Crystal & Case & Functional & Magnetic moment summed over the atomic spheres of the SiF at 8.8 fs [μB] & Magnetic moment summed over the atomic spheres of the SiF at 19.3 fs [μB] & Magnetic moment summed over the atomic spheres of the SiF at 29.8 fs [μB] & Magnetic moment summed over the atomic spheres of the SiF at 44.8 fs [μB] & Magnetic moment summed over the atomic spheres of the SiF at 61.3 fs [μB] & Magnetic moment summed over the atomic spheres of the SiF at 79.3 fs [μB] \\
\hline
(100) silicon substrate, originally bare with buckled dimers in a p(2×2) pattern, that has taken up 3.4 × 10¹⁴ HF/cm² & recoil ejection of SiF from the surface, single trajectory, recoil energy 8.667 eV, whole SiF group kicked along the outward surface normal, 3 Si–Si bonds to the surface, group's Si atom 1.51 Å below the topmost atom, 1.18 nm² cell, 0 K & r2SCAN molecular dynamics & 0.00 & 0.00 & 0.00 & 0.00 & 0.00 & 0.00 \\